First-principles data

When Sb1 Te4 V1 [P6̄m2] is calculated with DFT-LDA, the electronic density of states near the Fermi level (within about 0.2 eV) is 0.612 states/eV per atom, the spin polarisation of the electronic states near the Fermi level is -25.12 % and the maximum spin magnetic moment on a single atom is 0.749 Bohr magnetons. We ran PBE0@PBE on PbNb2O6 [R3] and found that its computed bandgap is 5.21 eV.